First-principles data

We ran DFT-r2SCAN on TaSnSe$_{2}$ (P-6m2, No. 187) ([1-100] axis strained uniaxially by -0.75%) and found that its lattice constant a is 3.420 Å, its lattice constant c is 9.248 Å, its density is 8.072 g/cm³, its mean distance to the nearest neighbour is 2.676 Å, its shortest distance from Ta to its first shell of neighbours is 2.581 Å and its longest distance from Ta to its first shell of neighbours is 2.588 Å.